DFT results

1. monoclinic Ru3FeSc2C2P2 in Cm: r2SCAN volume per atom 13.2 Å^3/atom
2. tetragonal In2Ba3O6 in I4/mmm, point defect Zr_In, 1-in-6 replacement: MACE-MPA-0+D3(BJ) (machine-learned potential) substitution energy -5.29 eV
3. trigonal Ga2In3ScN6 in P3m1, point defect Sc_Ga^× (site 1 of 2), 36-atom supercell, elemental reference states: LDA (remark: doubtful: it includes the strain energy of another functional's geometry) energy of formation -2.77 eV
4. Zr3PdZn2 in P4/mmm, (110) surface, 9.4 Å film: r2SCAN surface energy σ 1.74 J m-2
5. Al4Fe3Mn2, (10-10)-cut slab, approximately 14 Å thick, indexed in the ordered unit cell, with Ga on the outermost Al sites: PBEsol net magnetic moment μ 0.91 μB per atom
6. MoCu2Br6, 2D sheet: PBEsol work function Φ 5.54 eV
7. tetragonal Ga2SiS in I-42d, (110) face, film thickness 7.8 Å: r2SCAN+D3(BJ)-ATM CBM depth below vacuum 4.05 eV
8. orthorhombic ordered AgNbSe2.5S0.5 in Amm2: PET-OMAD-S (machine-learned potential) bulk modulus 80 GPa
9. trigonal Mo3TaTi2 in P3m1: EAM (force field) C44 69.00 GPa, Poisson's ratio ν_H in the Hill approximation 0.315, polycrystalline longitudinal sound velocity 5.492 km/s, polycrystalline transverse sound velocity 2.852 km/s, elastic Debye temperature θ_D 372.2 K
10. monoclinic AlAu3Pd in C2/m: HISS D(E) averaged from about 0.2 eV below to about 0.2 eV above E_F 0.226 states/eV per atom
11. tetragonal NbNiO4 in I41md, point defect Va_Nb^×, 36-atom supercell, elemental reference states: SOGGA11 (remark: doubtful: it includes the strain energy of another functional's geometry) energy of formation 13.27 eV
12. orthorhombic ordered BaAg2Sb0.5As1.5 in C222, point defect Ge_As (5-fold site), 1-in-9 replacement: N12 (remark: doubtful: it includes the strain energy of another functional's geometry) substitution energy 0.77 eV